Simulation summary

r2SCAN, Reuss's bound at 300 K predicts that tetragonal ordered LaErMgIn$_{0.5}$Al$_{0.5}$ in P$\bar{4}$m2 has a Reuss bulk modulus K$_R$ at 300 K (r2SCAN) of 47.9 GPa. r2SCAN gives monoclinic Ga$_2$Si in P2/c a volume per atom of 19.8 Å3/atom.